[r2SCAN+rVV10] polar orthorhombic (Pca21) ZrO2 with Zn on 3.12% of the cation sites and compensating vacancies on 1.56% of the O sites, (001)-oriented film at -2% epitaxial strain, biaxial, one Zr31ZnO63 special quasirandom structure, uniform switching through the Pbcm phase, oxygen ions passing through the cation planes: average relative displacement of anions and cations on polarization reversal = 0.685 Å, mean effective charge of an anion over its switching displacement = -1.94 e
[r2SCAN+rVV10] wurtzite GaN alloyed with Be and Ti at 8.33% and 8.33% of the cation sites, respectively, cell relaxed to zero stress, single Ga40Be4Ti4N48 SQS, all units switched together via the layered hexagonal phase: average relative displacement of anions and cations on polarization reversal = 1.246 Å, mean effective charge of an anion over its switching displacement = -2.98 e
[r2SCAN+rVV10] ZrO2 in space group Pca2₁ (No. 29), (011) film at -1% in-plane biaxial strain, single-domain switching, polar and nonpolar (spacer) layers trading places: average relative displacement of anions and cations on polarization reversal = 0.590 Å, mean effective charge of an anion over its switching displacement = -1.98 e
[r2SCAN+rVV10] Sc- and Mo-codoped o-HfO2 (Pca2₁), Sc at 12.5% and Mo at 6.25% of the cation sublattice, zero pressure, single Hf26Sc4Mo2O64 SQS realization, uniform (no nucleation or domain walls) switching through the tetragonal phase (remark: the tetragonal structure is distorted): average relative displacement of anions and cations on polarization reversal = 0.539 Å, mean effective charge of an anion over its switching displacement = -1.93 e